{"formula": "VNiRuPt", "sg": "Pmmm", "xc": "DFT (r2SCAN)", "mean ε2 over 800–2500 nm (interband only, no Drude term)": 44}
{"formula": "monoclinic Au5Zn2Al2", "sg": "C2/m", "xc": "DFT (r2SCAN)", "mean ε2 over 800–2500 nm (interband only, no Drude term)": 52}